compound & case & theory & remark & result \\
\hline
clean Si(100)-p(2×2) with buckled dimers & surface Si atom (bonded to 3 Si, and to Ti of the adsorbate; 0.1 Å below the adsorbate-free surface's top heavy atom; one of 2 alike) beside reacted TiBr4 (split into Br3Ti (on Si) and Br (on Si)), coverage = 0.85/nm2 & r2SCAN+rVV10 & other products may be lower & shortest Si–Si bond 2.37 Å; maximum Si–Si bond length 2.43 Å; Si(surface)-Ti(adsorbate) bond distance 2.74 Å \\
clean C54-TiSi2(001) & surface Si atom (bonded to 2 Si and 4 Ti, and to Si of the adsorbate; 0.1 Å above the adsorbate-free surface's top heavy atom) beside intact adsorbed Si2Cl6, coverage = 0.64/nm2 & r2SCAN+rVV10 & the thin slab distorts; the surface is metastable, as it has a lower form; partly dissociated, with a bond stretched by over 18%; at best metastable, as a reacted form is lower; a bond of the surface opens & shortest Si–Si bond 2.59 Å; maximum Si–Si bond length 2.61 Å; length of the shortest silicon–titanium bond 2.64 Å; longest Si–Ti bond 2.94 Å; surface–adsorbate Si–Si bond distance 2.39 Å \\
Si0.5Ge0.5(100) with every Si–Ge dimer saturated by OH (on Si) and H (on Ge), adjacent dimers in a row oppositely oriented & surface Si atom (bonded to 2 Si and Ge, and to O of the adsorbate; 2.8 Å below the adsorbate-free surface's top heavy atom) beside reacted O2 (inserted into a surface Si-Si bond), coverage = 0.82/nm2 & r2SCAN+rVV10 & one random arrangement of the alloy; other products may be lower & shortest Si–Si bond 2.35 Å; maximum Si–Si bond length 2.39 Å; Si–Ge bond length 2.38 Å; Si(surface)-O(adsorbate) bond distance 1.69 Å \\